DFT results

When the (010) face of monoclinic YMoN3 [P21/m] (7.3 Å thick film) is calculated with HISS, the computed smallest direct gap is 2.877 eV. We ran PBEsol on tetragonal SrZnCl4 [I41/a] and found that its lattice constant a is 6.440 Å, its lattice constant c is 14.26 Å, its density is 3.312 g/cm³, its mean distance to the nearest neighbour is 2.387 Å and its mean distance from Sr to its 8 nearest neighbours is 2.985 Å. We ran WC on chlorine replacing sulfur (ClS) in trigonal CsCu3S2 [P-3m1] (site fraction 1/12) and found that its net spin moment of the cell is 1 μB and its largest spin moment on one atom is 0.167 μB. We ran PET-MAD-S 1.6 (machine-learned potential) on cubic Fr2NiCl6 [Fm-3m] and found that its shear modulus (Hill average) is 7.79 GPa, its Young's modulus (Hill average) is 21.11 GPa, its elastic constant C11 is 31.63 GPa, its elastic constant C12 is 20.49 GPa, its elastic constant C44 is 9.75 GPa and its Poisson's ratio (Hill average) is 0.355. When the (100) surface of Co3Ni [Pmmn] (11.9 Å film) is calculated with TM, the magnetic moment is 1.45 μB per atom. When niobium replacing yttrium (NbY) (site 1 of 2) in cubic yttria (site fraction 1/16) is calculated with r2SCAN, the lattice constant a is 10.57 Å, the mean distance from the doped site to its 6 nearest neighbours is 2.199 Å and the change in volume per atom is -1.077 %. We ran PBEsol on gold replacing copper (AuCu) (6-fold site) in hexagonal SrPtCu4 [P-6m2] (site fraction 1/24) and found that its substitution energy is -0.48 eV. When monoclinic BeCuGaSe3 [Cm] is calculated with PBEsol, the bulk modulus is 74 GPa. We ran PBEsol on a neutral iron-on-palladium antisite defect (FePd) (next to 3 Fe, 5 Ni and 4 Pd) in monoclinic FePd4Ni3 [C2/m] (32 atoms per supercell) and found that its mean outward shift of the defect site's first shell of neighbours is -0.047 Å and its largest shift of a host atom is 0.109 Å. We ran HSE06 on a neutral Ga vacancy in BaGa2Si2 [Cmcm] (30-atom cell) and found that its density of states within about 0.4 eV of the Fermi level is 0.202 states/eV per atom. When orthorhombic ordered Cd0.6Zn0.4Se0.4Te0.6 [Imm2] is calculated with HSE06, the lattice constant a is 4.388 Å, the lattice constant b is 4.406 Å, the lattice constant c is 31.12 Å, the density is 5.567 g/cm³, the mean distance to the nearest neighbour is 2.671 Å and the shortest distance between two atoms is 2.531 Å. When monoclinic ordered Cd0.125Hg0.125Zn0.75Te [Cm] is calculated with HSE06, the lattice constant a is 30.07 Å, the lattice constant b is 4.408 Å and the lattice constant c is 7.627 Å. We ran vdW-DF on the (11-20) face of trigonal Al2BPAs2 [P3m1] (3.7 Å thick film) and found that its electron affinity is 4.18 eV. We ran OFR2 on a neutral palladium vacancy defect (VPd) in orthorhombic ZrPdSb [Pnma] (24 atoms per supercell) and found that its density of states within about 0.4 eV of the Fermi level is 0.515 states/eV per atom. When a neutral molybdenum vacancy defect (VMo) (site 1 of 3) in monoclinic ordered W0.25Mo0.75S0.5Te1.5 [Pm] (24-atom supercell, elemental reference states) is calculated with SevenNet-0 (machine-learned potential) (remark: doubtful: it includes the strain energy of another functional's geometry), the formation energy is 1.60 eV. When silver replacing silicon (AgSi) in wadsleyite (magnesium orthosilicate) [Imma] (site fraction 1/8) is calculated with rMS-RPBEl (remark: doubtful: it includes the strain energy of another functional's geometry), the substitution energy is 11.06 eV. When Ag substituting for Si (site 1 of 2) in 4H-SiC [P63mc] (2.78% Ag) is calculated with PBEsol (remark: doubtful: the moment doesn't fit the electron count, so bands are partly filled on this k-mesh), the computed widest gap near the Fermi level is 1.217 eV and the computed gap between filled and empty levels is 0.000 eV. When undoped SiC (4H, P63mc) is measured, the band gap is 3.26 eV (below 5 K). When tetragonal Cu2ZnBr4 [I-42m] is calculated with HSE06, the computed smallest direct gap is 2.862 eV. We ran HSE06 on monoclinic K8CaSe9 [Cm] (middle impurity pair) (remark: doubtful: it includes the strain energy of another functional's geometry) and found that its interaction energy of the pair (negative for attraction) is -1.185 eV. We ran PBEsol on tetragonal ordered CuIn0.5Al0.5Te2 [I-42m] and found that its elastic Debye temperature is 219.2 K. When a neutral Ti-on-K antisite (site 1 of 2) in K2TiWN4 [I-4] (40-atom cell) is calculated with r2SCAN, the mean outward shift of the defect site's first shell of neighbours is -0.438 Å and the largest shift of a host atom is 0.462 Å. When a neutral sulfur vacancy defect (VS) (site 3 of 3) in monoclinic ordered MoS0.75Se0.75Te0.5 [Cm] (24-atom supercell, elemental reference states) is calculated with PET-OMat-S+D3(BJ) (machine-learned potential), the formation energy is 3.80 eV. When orthorhombic OsOBr2 [Immm] is calculated with LDA, the computed band gap is 0.00 eV. When Ba2Sr3Ta4O15 [P3m1] is calculated with r2SCAN, the hole mass (harmonic mean over directions) is 1.553 m_e.